DFT results

Compound	Symmetry	Case	Functional	Remark	E_f [eV]
double perovskite La2CoPtO6	-	neutral lanthanum vacancy defect (VLa), 40-atom host supercell, chemical potentials taken from the elemental phases	r²SCAN	-	9.97
CaIn2SnO6	R3, no. 146	neutral fluorine in an interstitial position (F_i), 30-atom host supercell, chemical potentials taken from the elemental phases	LDA	doubtful: it includes the strain energy of another functional's geometry	-0.36
Pt2Cu3Al2	R3m, no. 160	neutral aluminum vacancy defect (VAl) (next to 6 Al and 6 Cu), 28-atom host supercell, chemical potentials taken from the elemental phases	r2SCAN+D3(BJ)-ATM	doubtful: it includes the strain energy of another functional's geometry	1.47
ZrPdAg	P63/mmc, no. 194	neutral zirconium antisite on the palladium site (ZrPd), 36-atom host supercell, chemical potentials taken from the elemental phases	HSE06	doubtful: it includes the strain energy of another functional's geometry	3.00
Cd4SSe3	Pm	neutral S interstitial, 32-atom cell, from the pure elements	SevenNet-0 (machine-learned potential)	-	1.11
La4Te2SeS	P2/m, no. 10	neutral lanthanum vacancy defect (VLa) (next to 1 S, 2 Se and 3 Te), 32-atom host supercell, chemical potentials taken from the elemental phases	HSE06	doubtful: it includes the strain energy of another functional's geometry	2.08
RuPt12Pd3	P4/mmm, no. 123	neutral carbon in an interstitial position (C_i), 32-atom host supercell, chemical potentials taken from the elemental phases	MACE-MPA-0 (machine-learned potential)	-	1.37
Ir2Al3	P-3m1, no. 164	neutral interstitial iridium (Ir_i), Al-rich environment, 45 atoms per supercell	HSE06	doubtful: it includes the strain energy of another functional's geometry	-0.67
Ta2RuNiSi2	R3m	neutral Ta vacancy (next to 1 Ni and 3 Ru), 24-atom cell, from the pure elements	LDA	doubtful: it includes the strain energy of another functional's geometry	3.42
AuCuSi	F-43m, no. 216	neutral oxygen in an interstitial position (O_i), 24-atom host supercell, chemical potentials taken from the elemental phases	LDA	doubtful: it includes the strain energy of another functional's geometry	-1.96
HfCuAl2	P4/mmm, no. 123	neutral copper antisite on the hafnium site (CuHf), 32-atom host supercell, chemical potentials taken from the elemental phases	SG4	doubtful: it includes the strain energy of another functional's geometry	1.99
La3Pd4	R-3, no. 148	neutral oxygen in an interstitial position (O_i), Pd-rich environment, 28 atoms per supercell	MACE-MPA-0 (machine-learned potential)	-	-3.61
TaNb2WP4	Pmm2, no. 25	neutral niobium vacancy defect (VNb) (site 1 of 2), 32-atom host supercell, chemical potentials taken from the elemental phases	PBEsol	-	4.05
beta-cristobalite SiO2	I-42d, no. 122	neutral oxygen vacancy defect (VO), O-rich environment, 24 atoms per supercell	PBEsol	doubtful	5.01
SrGeV2O8	P-3	neutral O vacancy (1-fold site), 36-atom cell, from the pure elements	PBEsol	-	4.45
Ti2NbRu6Al3	C2/m	neutral Al vacancy (site 2 of 2), 24-atom cell, from the pure elements	HSE06	doubtful: it includes the strain energy of another functional's geometry	5.95
CsRbTeF6	P3, no. 143	neutral fluorine vacancy defect (VF) (2-fold site), 27-atom host supercell, chemical potentials taken from the elemental phases	r2SCAN+D4	-	4.27
SrNiSi2	R3m	neutral Sr vacancy, 32-atom cell, from the pure elements	BEEF-vdW	doubtful: it includes the strain energy of another functional's geometry	2.09
Y2RuIn3	P63/mmc	neutral In-on-Ru antisite, 36-atom cell, from the pure elements	r²SCAN	-	0.16
Ca2Ni4InSi3	P-4m2, no. 115	neutral silicon vacancy defect (VSi) (4-fold site), 30-atom host supercell, chemical potentials taken from the elemental phases	PET-OMat-S (machine-learned potential)	-	1.21
Ir7Ga	Fm-3m	neutral Ir-on-Ga antisite, 32-atom cell, Ga-rich	PBEsol	-	0.61
In2Ga3AlAs6	P2, no. 3	neutral arsenic vacancy defect (VAs) (next to 2 Ga and 2 In), 24-atom host supercell, chemical potentials taken from the elemental phases	PBEsol	doubtful: it relaxed to a cell whose proportions differ from the given one's by over 8%	2.50
HfOsP	P31m, no. 157	neutral osmium vacancy defect (VOs), 27-atom host supercell, chemical potentials taken from the elemental phases	PBEsol	-	0.95
RbSbTe2	R-3m, no. 166	neutral fluorine in an interstitial position (F_i), 28-atom host supercell, chemical potentials taken from the elemental phases	optB88-vdW	doubtful: it includes the strain energy of another functional's geometry	-2.78
Cd2ZnS2Se	R3, no. 146	neutral sulfur vacancy defect (VS) (next to 2 Cd and 2 Zn), 48-atom host supercell, chemical potentials taken from the elemental phases	r2SCAN+rVV10+SOC	doubtful: it includes the strain energy of another functional's geometry	3.16
Sc2Ni5Cu5	Pmmm, no. 47	neutral nickel vacancy defect (VNi) (next to 5 Cu and 3 Ni), 24-atom host supercell, chemical potentials taken from the elemental phases	r2SCAN+rVV10	-	1.40
HfTi3Zn8	P3m1, no. 156	neutral titanium vacancy defect (VTi) (next to 3 Hf, 1 Ti and 12 Zn), 36-atom host supercell, chemical potentials taken from the elemental phases	PET-OMat-S (machine-learned potential)	-	1.97
Ca2Zn3GaGe4	P-4m2, no. 115	neutral carbon in an interstitial position (C_i), 30-atom host supercell, chemical potentials taken from the elemental phases	AM05	doubtful: it includes the strain energy of another functional's geometry	2.72
Pd3NiSb8	R-3, no. 148	neutral carbon in an interstitial position (C_i), 24-atom host supercell, chemical potentials taken from the elemental phases	r²SCAN	-	3.49
Pd5BiAs	P4/mmm	neutral As-on-Bi antisite, 28-atom cell, from the pure elements	optB88-vdW	doubtful: it includes the strain energy of another functional's geometry	-0.16
BaLa2S4	Cmcm, no. 63	neutral fluorine in an interstitial position (F_i), 28-atom host supercell, chemical potentials taken from the elemental phases	N12	doubtful: it includes the strain energy of another functional's geometry	-2.21
Rb2TaSCl5	I4mm, no. 107	neutral rubidium vacancy defect (VRb), 36-atom host supercell, chemical potentials taken from the elemental phases	HSE06	doubtful: it includes the strain energy of another functional's geometry	5.48